Formula; Space group; System; Method; Computed band gap E_g [eV]
Co2CuAl; I4/mmm; -; LAK; 0.00
SrCuAgGeSSe3; P1; -; HSE06; 1.34
HfTiO; P3m1; -; HSE06; 0.00
Zr3S2Se4; P-3m1; -; r2SCAN+rVV10; 0.58
Hg2Ag3; C2/m; on the lattice of Au2Ag3; rVV10; 0.00
GaAl4PAs4; Imm2; at 6 GPa; HSE06; 1.98
HfTaNiSi3; Amm2; -; HSE06; 0.00
Cu2Ag; Cmcm; -; HSE06; 0.00